Computed values

wolframite-type MgWO4 was studied in r²SCAN (remark: doubtful: two programs disagree under PBEsol), where its m_h* (harmonic average over directions) equals 3.997 m₀.

Mg2BeS2Te (Cmc21) was studied in r²SCAN (remark: doubtful), where its m_h* (harmonic average over directions) equals 0.682 m₀.

Sr2MgS3 (P-3m1) was studied in PBEsol, where its m_h* (harmonic average over directions) equals 0.482 m₀, its arithmetic mean of the Voigt and Reuss shear moduli equals 33.55 GPa, its polycrystalline Young's modulus (Hill) equals 84.76 GPa, its second-order elastic constant C11 equals 97.08 GPa and its second-order elastic constant C12 equals 40.42 GPa.

Within LDA, GeSi5 (P-3m1) (remark: doubtful: the gap is so narrow that the bands may be inverted) is found to have a m_h* (harmonic average over directions) of 0.181 m₀.

SrCuOF (P4/nmm) was studied in HSEsol (remark: doubtful), where its m_h* (harmonic average over directions) equals 2.886 m₀.

BAlN2 (Pca21) (+3% (001) biaxial strain, out-of-plane dimension fixed) was studied in PBEsol, where its m_h* (harmonic average over directions) equals 0.680 m₀, its strain energy equals 29.34 meV/atom and its avg. in-plane stress (+ = tension) equals 18.98 GPa.

C26H12Te8 (P-1) was studied in mBEEF, where its m_h* (harmonic average over directions) equals 1.302 m₀.

In2AlPAs2 (P3m1) was studied in MS1, where its m_h* (harmonic average over directions) equals 0.151 m₀.

C6H2Cl2N2O (P212121) was studied in LDA (remark: doubtful), where its m_h* (harmonic average over directions) equals 7.027 m₀.

Within HISS, CS2 (P42/mnm) (at p = 1.5 GPa) (remark: doubtful) is found to have a m_h* (harmonic average over directions) of 0.746 m₀.

Pb6S2SeTe3 (C2/m) was studied in rMGGAC (remark: doubtful), where its m_h* (harmonic average over directions) equals 0.144 m₀.

Within GAM, C12H8O2S (C2/c) is found to have a m_h* (harmonic average over directions) of 3.282 m₀.

Within MS-B86bl, As2Se3 (C2/m) (at p = 3 GPa) is found to have a m_h* (harmonic average over directions) of 0.261 m₀.

Within PBEsol, ordered CuCNSe0.5S0.5 (Pm) is found to have a m_h* (harmonic average over directions) of 0.545 m₀.

Measurements on unstrained CuAlS2 (I-42d) find a hole mass of 1.1 m_e (single crystal, heavy holes, topmost valence band V1, from exciton translation mass 1.0-1.3, exciton reflectivity analysis). Within PBEsol+D3, CuAlS2 (P42/m) (on the lattice of CuAlSe2) is found to have a m_h* (harmonic average over directions) of 1.593 m₀.

β-KrF2 (P42/mnm) (at 2 GPa) was studied in r2SCAN+D3(BJ), where its m_h* (harmonic average over directions) equals 1.848 m₀.